Simulation summary

the rubidium potassium thallium chloride RbK2Tl2Cl5 in Immm was studied in r2SCAN+rVV10, where its field gradient Vzz (Rb) equals 1.53 ×10²¹ V/m², its field gradient's asymmetry (Rb) equals 0.82, its quadrupole coupling size (Rb) equals 4.93 MHz, its highest NQR line (Rb) equals 2.73 MHz, its field gradient Vzz (K) equals 0.41 ×10²¹ V/m² and its field gradient's asymmetry (K) equals 0.71.
K2NiF4-type rubidium tetrafluorozincate in I4/mmm was studied in r2SCAN, where its field gradient Vzz (Rb) equals -0.38 ×10²¹ V/m², its field gradient's asymmetry (Rb) equals 0.00, its quadrupole coupling size (Rb) equals 1.23 MHz, its highest NQR line (Rb) equals 0.616 MHz, its field gradient Vzz (Zn) equals -3.12 ×10²¹ V/m² and its field gradient's asymmetry (Zn) equals 0.00.
the magnesium indium arsenide MgInAs in R-3m was studied in r2SCAN+rVV10, where its field gradient Vzz (Mg) equals 0.56 ×10²¹ V/m², its field gradient's asymmetry (Mg) equals 0.00, its quadrupole coupling size (Mg) equals 2.67 MHz, its highest NQR line (Mg) equals 0.802 MHz, its field gradient Vzz (In) equals -3.09 ×10²¹ V/m² and its field gradient's asymmetry (In) equals 0.00.
the Ca-Pd-Bi compound CaPd3Bi2 in C2/m was studied in r2SCAN, where its field gradient Vzz (Ca) equals -1.40 ×10²¹ V/m², its field gradient's asymmetry (Ca) equals 0.73, its quadrupole coupling size (Ca) equals 1.38 MHz and its highest NQR line (Ca) equals 0.279 MHz.
Within r2SCAN, the Sc-Nb-Al compound Sc6NbAl5 in Immm is found to have a field gradient Vzz (Nb) of -3.92 ×10²¹ V/m², a field gradient's asymmetry (Nb) of 0.88, a quadrupole coupling size (Nb) of 30.3 MHz and a highest NQR line (Nb) of 4.72 MHz.
C11H13ClN2O2 in P21 was studied in r2SCAN+rVV10, where its field gradient Vzz (Cl) equals 3.13 ×10²¹ V/m², its field gradient's asymmetry (Cl) equals 0.93, its quadrupole coupling size (Cl) equals 6.17 MHz and its highest NQR line (Cl) equals 3.51 MHz.
zinc molybdate in P2/c was studied in r2SCAN, where its field gradient Vzz (Zn) equals 2.39 ×10²¹ V/m², its field gradient's asymmetry (Zn) equals 0.45, its quadrupole coupling size (Zn) equals 7.06 MHz, its highest NQR line (Zn) equals 2.04 MHz, its field gradient Vzz (Mo) equals 10.1 ×10²¹ V/m² and its field gradient's asymmetry (Mo) equals 0.82.
the Y-Ru-Ir compound Y6RuIr5 in Immm was studied in r2SCAN, where its field gradient Vzz (Ru) equals -0.87 ×10²¹ V/m², its field gradient's asymmetry (Ru) equals 0.24, its quadrupole coupling size (Ru) equals 9.71 MHz and its highest NQR line (Ru) equals 2.88 MHz.
Cu2SiTe4 in P-42m was studied in r2SCAN+rVV10, where its field gradient Vzz (Te) equals 33.4 ×10²¹ V/m² and its field gradient's asymmetry (Te) equals 0.08.
Within r2SCAN, the Ba-Ni-Al compound BaNiAl9 in P63/mmc is found to have a field gradient Vzz (Ni) of 0.66 ×10²¹ V/m², a field gradient's asymmetry (Ni) of 0.00, a quadrupole coupling size (Ni) of 2.59 MHz and a highest NQR line (Ni) of 1.30 MHz.
NaCaHCl2 in P4/nmm was studied in r2SCAN, where its field gradient Vzz (Na) equals 0.45 ×10²¹ V/m², its field gradient's asymmetry (Na) equals 0.00, its quadrupole coupling size (Na) equals 1.12 MHz, its highest NQR line (Na) equals 0.562 MHz, its field gradient Vzz (Ca) equals 1.48 ×10²¹ V/m² and its field gradient's asymmetry (Ca) equals 0.00.
Within r2SCAN, the barium ruthenium silicide BaRu2Si2 in Fddd is found to have a field gradient Vzz (Ba) of 11.4 ×10²¹ V/m², a field gradient's asymmetry (Ba) of 0.68, a quadrupole coupling size (Ba) of 65.0 MHz, a highest NQR line (Ba) of 34.9 MHz, a field gradient Vzz (Ru) of 7.07 ×10²¹ V/m² and a field gradient's asymmetry (Ru) of 0.51.